crystal  symmetry  functional  result
Ta6Ru5Pt  Immm  r2SCAN  states at the Fermi level per eV per atom of its element (Ta 5d) 0.90; states at the Fermi level per eV per atom of its element (Ru 4d) 0.61; states at the Fermi level per eV per atom of its element (Pt 5d) 0.28
TiTaWRu  P4mm, #99  r2SCAN  states at the Fermi level per eV per atom of its element (Ti 3d) 0.34; states at the Fermi level per eV per atom of its element (Ta 5d) 0.33; states at the Fermi level per eV per atom of its element (W 5d) 0.78; states at the Fermi level per eV per atom of its element (Ru 4d) 0.33